Computed values

DFT (r2SCAN) gives KCu4AsS4 (P21) a shear modulus of 21 GPa and a Young's modulus of 54 GPa. r2SCAN+rVV10 gives Sb<sub>3</sub>AsTe<sub>3</sub> (R-3m, rhombohedral) a shear modulus of 22 GPa and a Young's modulus of 55 GPa. r2SCAN+rVV10 predicts that ordered Ge<sub>0.75</sub>Si<sub>0.25</sub> (P-4m2, tetragonal) has a shear modulus of 60 GPa and a Young's modulus of 143 GPa. r2SCAN+U predicts that MnMgGeO<sub>4</sub> (P4<sub>1</sub>22, tetragonal) has a shear modulus of 69 GPa and a Young's modulus of 182 GPa.